Computed values

r²SCAN predicts that intermetallic Sr$_{3}$MgAg$_{3}$ in #12 has a mean net atomic charge of Sr from Bader analysis of 1.27 e, a mean net atomic charge of Mg from Bader analysis of 1.05 e and a mean net atomic charge of Ag from Bader analysis of -1.62 e. r²SCAN gives RhK$_{2}$Te$_{3}$O$_{12}$ in #166 a mean net atomic charge of K from Bader analysis of 0.92 e, a mean net atomic charge of Rh from Bader analysis of 1.76 e, a mean net atomic charge of Te from Bader analysis of 3.46 e and a mean net atomic charge of O from Bader analysis of -1.16 e. r²SCAN gives Li₂LaCeS₄ in P2/m a mean net atomic charge of Li from Bader analysis of 0.92 e, a mean net atomic charge of La from Bader analysis of 1.90 e, a mean net atomic charge of Ce from Bader analysis of 1.87 e and a mean net atomic charge of S from Bader analysis of -1.40 e. r2SCAN+rVV10 gives silicon monotelluride in #36 a mean net atomic charge of Si from Bader analysis of 0.50 e and a mean net atomic charge of Te from Bader analysis of -0.50 e. r²SCAN predicts that ScFeP (scandium iron phosphide) in #189 has a mean net atomic charge of Sc from Bader analysis of 1.55 e, a mean net atomic charge of Fe from Bader analysis of 0.01 e and a mean net atomic charge of P from Bader analysis of -1.55 e. r2SCAN+rVV10 predicts that C$_{5}$H$_{9}$Cl$_{4}$FeN$_{2}$ in #4 has a mean net atomic charge of N from Bader analysis of -1.34 e, a mean net atomic charge of H from Bader analysis of 0.11 e, a mean net atomic charge of Fe from Bader analysis of 1.53 e, a mean net atomic charge of C from Bader analysis of 0.51 e and a mean net atomic charge of Cl from Bader analysis of -0.60 e. r²SCAN gives Ca$_{2}$RhPt$_{3}$Sb$_{4}$ (calcium rhodium platinum antimonide) in #115 a mean net atomic charge of Ca from Bader analysis of 1.48 e, a mean net atomic charge of Rh from Bader analysis of -0.64 e, a mean net atomic charge of Pt from Bader analysis of -1.16 e and a mean net atomic charge of Sb from Bader analysis of 0.29 e. r²SCAN predicts that ZnGa in Cmcm has a mean net atomic charge of Zn from Bader analysis of 0.02 e and a mean net atomic charge of Ga from Bader analysis of -0.02 e.